{"formula": "magnesium hafnium oxide (MgHf2O5)", "sg": "Cmcm", "xc": "PBEsol", "remark": "without LO-TO splitting", "highest zone-center phonon frequency [cm⁻¹]": 731}
{"formula": "LaSeBr", "sg": "P4/nmm", "xc": "rVV10", "remark": "without LO-TO splitting", "highest zone-center phonon frequency [cm⁻¹]": 185}
{"formula": "Ge5S2Se3", "sg": "R-3m", "xc": "SevenNet-0 (machine-learned potential)", "remark": "without LO-TO splitting", "highest zone-center phonon frequency [cm⁻¹]": 175}
{"formula": "NaCuAsO4", "sg": "I-4", "xc": "r2SCAN", "remark": "without LO-TO splitting", "highest zone-center phonon frequency [cm⁻¹]": 805}